Calculated properties

- orthorhombic ordered W0.75Mo0.25Si2(010) slab (Cmmm, No. 65), 3.9 Å film: DFT-PBE surface formation energy 2.35 J m-2